Task: estimate the PET-MAD-S 1.6 (machine-learned potential) result for Rh3V [#221] (-1.2% [001] uniaxial strain) (remark: without LO-TO splitting).
Answer: highest Γ-point phonon frequency 241 cm^-1